Computed values

Calculations on chalcopyrite In₀.₅Ga₀.₅As with DD-r2SCANH with spin-orbit coupling yield an excess of the least direct gap over the band gap by DD-r2SCANH of 0.00 eV.
Calculations on Th₂ZrN₄ (space group Pbam) with DFT-r2SCAN yield a volume of 15.2 Å³/atom.
Calculations on RbCu₂Br₃ (space group Pnma) with r2SCAN+rVV10 yield a shear modulus of 9 GPa and a Young's modulus of 24 GPa.
Calculations on the (001) face of ReAu₂AlSi (space group P4/nmm) (slab: large) with DFT-r2SCAN yield an adsorption energy of COOH by r2SCAN of -0.72 eV, an adsorption energy of HCOO by r2SCAN of -0.99 eV and an adsorption energy of COOH less that of HCOO by r2SCAN of 0.27 eV.
Calculations on a neutral missing O atom (V_O) in TlBa₂NbO₆ (space group Fm3̄m) with DFT-HSE06 yield a change of the net moment by a vacancy of 0.00 μB.
With DFT-r2SCAN, we obtain for the (100) face of Li₃Cu₄O₈ (space group P1̄) a work function of 6.16 eV.
With DFT-r2SCAN, we obtain for Sc₄Hf₂C₄IBr (space group Pmma) a net magnetic moment of 0.00 μB/atom.
Calculations on the (021) face of Cs₂NaTaSe₄ (space group Fddd) with r2SCAN+rVV10 yield a surface energy of 0.21 J/m2.
Calculations on the (0001) face of TiTa₂ZnC₂ (space group P6₃/mmc) with DFT-r2SCAN yield a surface energy of 1.94 J/m2.
Calculations on ZrGe₂ (space group Cmcm) with DFT-r2SCAN yield a density of 7.17 g/cm³, an energy above competing phases of -43 meV/atom, a cohesive energy of 5.11 eV/atom and a states at Fermi level of 0.26 per eV per atom.
With DFT-r2SCAN, we obtain for NaCaCuSiC₆ (space group P3m1) a density of 2.74 g/cm³, an energy above competing phases of 21 meV/atom, a cohesive energy of 5.86 eV/atom and a states at Fermi level of 0.34 per eV per atom.
Calculations on Al5P3Te3 (space group Cc) with DFT-r2SCAN yield a calculated band gap of 0.93 eV.
Calculations on CsSc₃O₅ (space group Pnma) with r2SCAN+rVV10 yield a formation energy of -3.51 eV/atom.
With DFT-r2SCAN, we obtain for Fe₂Al₂Ge (space group C2/m) a formation energy of -0.08 eV/atom.
With DFT-PBEsol, we obtain for BaNi₂P₄ (space group Cccm) a volume of 17.1 Å³/atom.
Calculations on TiCoRuGa (space group F-43m) with DFT-r2SCAN yield a bulk modulus of 222 GPa.
Calculations on the (110) face of Ti₂RuIr₂GeSi (space group Cc) with DFT-r2SCAN (remark: may be polar) yield a surface energy of 2.25 J/m2.
With DFT-r2SCAN, we obtain for Ca₃Lu₂Ge₅ (space group Pnma) a shear modulus of 47 GPa and a Young's modulus of 113 GPa.
Calculations on TiZnAl₅As₇ (space group P1) with r2SCAN+rVV10 yield a density of 4.01 g/cm³, an energy above competing phases of 99 meV/atom and a cohesive energy of 3.86 eV/atom.
With DFT-r2SCAN, we obtain for δ-Gd₂Si₂O₇ (space group Pnma) a formation energy of -3.44 eV/atom.
Calculations on CuZn₄S₄Br (space group P2₁3) with DFT-r2SCAN yield a formation energy of -0.82 eV/atom.
Calculations on Y₂GaRhW₂O₁₂ (space group P2₁) with DFT-r2SCAN yield a density of 7.26 g/cm³, an energy above competing phases of 6 meV/atom and a cohesive energy of 6.29 eV/atom.
Calculations on Mg₃W₄O₁₆ (space group P1̄) with r2SCAN+U yield a volume of 11.8 Å³/atom.
With r2SCAN+U, we obtain for a neutral missing Mo atom (V_Mo) in Y₆WMo₅O₁₈ (space group P2₁) (Mo-rich regime) a formation energy of 0.06 eV.
With r2SCAN+rVV10, we obtain for the (001) face of AcCdAsSe (space group Pmmn) an ionization energy of 4.80 eV.
Calculations on BeAl₂SiP₄ (space group Pc) (carriers: holes) with PBEsol, with HSE06's band energies yield a hole mobility from full matrix elements, along the best axis of 230 cm²/(V s), a weighted hole mobility, the mobility times the density-of-states mass to the power 3/2 of 140 cm²/(V s), a momentum relaxation time of holes of 91 fs, a size of the Seebeck coefficient with 10¹⁸ holes per cm³, by that model of 430 μV/K, an acoustic phonons' share of the holes' resistance, to the nearest 5% of 15 % and a holes' density-of-states mass on HSE06's bands of 0.78 mₑ.
Calculations on orthorhombic MnGeN₂ with DFT-HSE06 yield a formation energy of -0.38 eV/atom.
Calculations on Ag₂InGaSe₂S₂ (space group C2) with DFT-HSE06 yield a calculated least direct gap of 1.56 eV.
Calculations on SrY₃Si₄ (space group Pmmn) with DFT-PBEsol yield a formation energy of -0.81 eV/atom.
Calculations on ordered Hf₀.₂₅Zr₀.₇₅C (space group R3̄m) with DFT-r2SCAN yield a shear modulus of 177 GPa and a Young's modulus of 424 GPa.
Calculations on TaCoNi₂ (space group Pmmn) with DFT-r2SCAN yield a shear modulus of 99 GPa and a Young's modulus of 260 GPa.
With HSE06+D3, we obtain for LuAlTe₃ (space group C2/m) a volume of 31.3 Å³/atom.